formula	space group	method	remark	electron effective mass [m₀]
Al2PbBr6	R3	r²SCAN+D3(BJ)	-	1.67
SnTiZnMgO6	R3, no. 146	SG4	doubtful	0.97